Computed values

Ca4YSe5 (I4/m) by r2SCAN → a 9.303 Å, cell length c 5.877 Å, density 4.205 g/cm3, mean NN distance 2.919 Å, shortest interatomic distance 2.900 Å
PdAu4In (P-1) by PBEsol → V/N 17.1 A^3/atom
AcCuTeO6 (P312), (11-20) surface, 10.4 Å film by r2SCAN → largest local spin magnetic moment μ_spin 1.016 μ_B
NiPtO3 (R-3) by PBEsol (remark: not the ground state) → orientationally averaged effective hole mass (harmonic average) 1.366 m_e, Hill shear modulus 73.70 GPa, E_VRH 198.0 GPa, C11 332.7 GPa, C12 174.1 GPa, C13 164.9 GPa
OsHBr2Cl4 (C2/m) by r²SCAN+D3(BJ) → magnetic moment per atom 0.38 μB/atom
Ba3ZrFe2O9 (P-3m1), S substituting for O (S_{O}) (next to 2 Fe), 3.7% S by PBEsol+DMFT (remark: doubtful: the cells may differ in a second way, such as a distortion that only some of them made, so their differences needn't come from the stated change) → highest long-lived on-site d-electron moment in the paramagnetic (PM) phase 4.207 μ_B, largest instantaneous d-electron local moment 4.299 μ_B
Zr3MnAl3Si2 (P-62m), neutral Zr-on-Si antisite (Zr_{Si}), 27-atom cell, from the pure elements by r2SCAN → E_f 4.40 eV
HfTiMn2Cu8Ga4 (I4/mmm) by PET-OMat-S (machine-learned potential) → incompressibility 124 GPa
Pb4Sn4Se2TeS5 (Immm) by LDA (remark: doubtful: it includes the strain energy of another functional's geometry) → enthalpy of formation -0.44 eV/atom
thallium pentaphosphide (TlP5) (Pmc21) by HSE06 → calculated maximum bandgap in the neighbourhood of the Fermi energy 1.854 eV, calculated electronic gap between occupied and empty levels 1.854 eV
TiMo3Ge7Si (Pm), neutral Ge vacancy (V_{Ge}) (next to 2 Ge, 2 Mo and 2 Ti), 24-atom cell by r2SCAN → electronic density of states near the Fermi level (within about 0.4 eV) 0.489 states/eV per atom
Ba2V3O9 (P21) by r²SCAN+D3(BJ)-ATM → largest local spin magnetic moment μ_spin 0.768 μ_B